Calculated properties

ScZrPdN (Cmcm, no. 63)
functional: DFT (r2SCAN)
energy of formation: -1.31 eV/atom

VFeP (F-43m)
functional: DFT (r2SCAN)
electronic permittivity: 23.89
lowest optical vibration: 306 cm⁻¹
highest vibration at Γ, with the longitudinal shift: 475 cm⁻¹
mean Born charge of Fe: -7.87 e
largest principal refractive index: 4.89

uranyl bromide (Cmmm, no. 65)
functional: r²SCAN+D4 with independent particles and HSE06's gap
spread of the onset of absorption between polarisations: 0.58 eV

Sr2AuBi (Fm-3m)
functional: hybrid DFT (HSE06)
theoretical band gap: 0.65 eV